ThCl4 [I4_1/amd, no. 141]; HSE; calculated band gap 5.39 eV